r2SCAN + harmonic transition-state theory run on oxygen vacancy (V_O) in the vicinity of the β-Ga2O3(-201)/amorphous SiO2 interface, 5.1 Å into the amorphous SiO2 from interface 1, total charge +1, reaction: Si-H-Si → Si-Si + H on a nearby anion (remark: one path at one site in one model; the products have a lower arrangement; only H's modes are counted; no tunnelling; not checked against measurements) finished: kinetic isotope effect on the reverse rate, hydrogen over deuterium (at 125 °C) = 4.4, kinetic isotope effect on the reverse rate, hydrogen over deuterium (at 400 °C) = 2.5
r2SCAN + harmonic transition-state theory run on a Ge dangling bond (backed by three O) near the interface of GeO2 on Ge(001), 3.7 Å into the amorphous GeO2 from interface 2, total charge 0, reaction: Ge-H + NH3 → Ge-NH2 + H2 (remark: one path at one site in one model; the bonds that change differ from those named; more than one step, with one saddle converged; the products have a lower arrangement; only H's modes are counted, with one too many at the saddle; no tunnelling; not checked against measurements) finished: kinetic isotope effect on the reverse rate, hydrogen over deuterium (at 125 °C) = 0.8, kinetic isotope effect on the reverse rate, hydrogen over deuterium (at 400 °C) = 1.1